| Formula | Case | Method | Remark | Core-level Co 2p3/2 binding-energy shift (relative to the substrate's own line) [eV] |
|---|---|---|---|---|
| bare CoSi2(111), ending in a Si-Co-Si trilayer | surface Co atom (bonded to 7 Si, and to Al of the adsorbate; 0.6 Å below the adsorbate-free surface's top heavy atom) beside intact adsorbed AlMe2Cl, coverage 0.91 per nm² | PBEsol ΔSCF on r²SCAN+rVV10 geometries | its lab check passed, but had no case like this; at best metastable, as a reacted form is lower | -0.01 |
| clean Co(0001) | surface Co atom (bonded to 9 Co, and to Ga of the adsorbate; level with the adsorbate-free surface's top heavy atom; one of 3 alike) beside reacted GaEt3 (split into C4H10Ga (on Co) and C2H5 (on Co)), coverage 1.19 per nm² | PBEsol ΔSCF on r²SCAN+rVV10 geometries | its lab check passed, but had no case like this; other products may be lower; about the mean of a spin-split line | -0.16 |